DFT results

amorphous InGaZnO4 of low density (5.24 g/cm³), In atom (bonded to 5 O at 2.00 to 2.65 Å), defect-free, quenched sample 8 / r²SCAN (remark: such values missed their lab check, which had only other elements; a learned potential made the glass) / nuclear quadrupole interaction constant C_Q(¹¹⁵In): -344 MHz / EFG asymmetry parameter η: 0.72